When Ba2PtAg (P21/m) is calculated with r²SCAN, the average Bader volume of Ba is 30.0 Å3, the average Bader volume of Pt is 36.7 Å3 and the average Bader volume of Ag is 33.0 Å3.
When K2NaCaBr5 (Cmc21) is calculated with r2SCAN+rVV10, the average Bader volume of K is 22.1 Å3, the average Bader volume of Na is 9.9 Å3, the average Bader volume of Ca is 13.9 Å3 and the average Bader volume of Br is 43.4 Å3.
When cubic ZnIrRhTi (F-43m, cubic) is calculated with r²SCAN, the average Bader volume of Ti is 8.7 Å3, the average Bader volume of Rh is 16.8 Å3, the average Bader volume of Ir is 19.9 Å3 and the average Bader volume of Zn is 10.5 Å3.
We ran r²SCAN on hexagonal Nb3YSe6 (P6_3/mcm, hexagonal) and found that its average Bader volume of Y is 15.6 Å3, its average Bader volume of Nb is 14.8 Å3 and its average Bader volume of Se is 28.2 Å3.
When orthorhombic PtPdMg3 (Cmcm, orthorhombic) is calculated with r²SCAN, the average Bader volume of Mg is 6.2 Å3, the average Bader volume of Pd is 29.7 Å3 and the average Bader volume of Pt is 35.1 Å3.
We ran r²SCAN on cubic Ni12Fe17 (I-43m, cubic) and found that its average Bader volume of Fe is 11.3 Å3 and its average Bader volume of Ni is 11.8 Å3.
We ran r²SCAN on Fe2CoSn3 (Cmmm) and found that its average Bader volume of Fe is 13.0 Å3, its average Bader volume of Co is 13.6 Å3 and its average Bader volume of Sn is 23.3 Å3.
When hexagonal IrTc3 (P6_3/mmc, hexagonal) is calculated with r²SCAN, the average Bader volume of Tc is 13.2 Å3 and the average Bader volume of Ir is 16.8 Å3.
When monoclinic CeH2Cl6 (C2/c, monoclinic) is calculated with r2SCAN+rVV10, the average Bader volume of Ce is 18.0 Å3, the average Bader volume of H is 4.5 Å3 and the average Bader volume of Cl is 31.7 Å3.
When CsCdInI4 (P21/m) is calculated with r2SCAN+rVV10, the average Bader volume of Cs is 42.0 Å3, the average Bader volume of Cd is 21.4 Å3, the average Bader volume of In is 33.6 Å3 and the average Bader volume of I is 51.5 Å3.
We ran r²SCAN on SrMg9Ag3 (C2/m) and found that its average Bader volume of Sr is 21.9 Å3, its average Bader volume of Mg is 13.6 Å3 and its average Bader volume of Ag is 48.4 Å3.
When rhombohedral BaK3Cs4Cl8 (R-3m, rhombohedral) is calculated with r2SCAN+rVV10, the average Bader volume of Cs is 41.6 Å3, the average Bader volume of K is 21.8 Å3, the average Bader volume of Ba is 29.9 Å3 and the average Bader volume of Cl is 39.0 Å3.
When trigonal ScMgSe2 (P-3m1, trigonal) is calculated with r²SCAN, the average Bader volume of Mg is 6.0 Å3, the average Bader volume of Sc is 11.6 Å3 and the average Bader volume of Se is 32.0 Å3.
When rhombohedral Ag2Sc2C (R-3m, rhombohedral) is calculated with r²SCAN, the average Bader volume of Sc is 10.9 Å3, the average Bader volume of Ag is 23.7 Å3 and the average Bader volume of C is 17.1 Å3.
When monoclinic La6SeS5 (C2/m, monoclinic) is calculated with r2SCAN+rVV10, the average Bader volume of La is 22.7 Å3, the average Bader volume of Se is 31.6 Å3 and the average Bader volume of S is 28.1 Å3.
When orthorhombic Rh5Nb2Si (Pbam, orthorhombic) is calculated with r²SCAN, the average Bader volume of Nb is 12.0 Å3, the average Bader volume of Rh is 16.0 Å3 and the average Bader volume of Si is 11.1 Å3.
We ran r²SCAN on orthorhombic CdLi2GeO4 (Pmn2_1, orthorhombic) and found that its average Bader volume of Li is 3.0 Å3, its average Bader volume of Cd is 16.5 Å3, its average Bader volume of Ge is 7.9 Å3 and its average Bader volume of O is 15.6 Å3.
When monoclinic Au3CaSi2 (C2/m, monoclinic) is calculated with r²SCAN, the average Bader volume of Ca is 13.6 Å3, the average Bader volume of Au is 23.9 Å3 and the average Bader volume of Si is 15.3 Å3.
When tetragonal ZnPt6Pd2 (P4_2/mnm, tetragonal) is calculated with r²SCAN, the average Bader volume of Pd is 14.0 Å3, the average Bader volume of Pt is 16.1 Å3 and the average Bader volume of Zn is 10.0 Å3.
When tetragonal Au3AgSr2Ge4 (P-4m2, tetragonal) is calculated with r²SCAN, the average Bader volume of Sr is 18.9 Å3, the average Bader volume of Ag is 20.7 Å3, the average Bader volume of Au is 25.8 Å3 and the average Bader volume of Ge is 19.8 Å3.
When tetragonal AuCo2La5 (I4/mcm, tetragonal) is calculated with r²SCAN, the average Bader volume of La is 26.2 Å3, the average Bader volume of Co is 23.6 Å3 and the average Bader volume of Au is 35.6 Å3.
When orthorhombic Ag2La3Ca (Pmc2_1, orthorhombic) is calculated with r²SCAN, the average Bader volume of Ca is 17.4 Å3, the average Bader volume of La is 29.7 Å3 and the average Bader volume of Ag is 40.2 Å3.
We ran r²SCAN on tetragonal Rh5MgY2Ge2 (P4/mbm, tetragonal) and found that its average Bader volume of Y is 14.3 Å3, its average Bader volume of Mg is 6.0 Å3, its average Bader volume of Rh is 21.8 Å3 and its average Bader volume of Ge is 13.3 Å3.
When YZr2Ir3 (P4/mmm) is calculated with r²SCAN, the average Bader volume of Y is 14.5 Å3, the average Bader volume of Zr is 12.2 Å3 and the average Bader volume of Ir is 24.4 Å3.